Q: What does r²SCAN+rVV10 give for NdPmBr3 in C2/m?
A: The formation enthalpy is -1.79 eV per atom.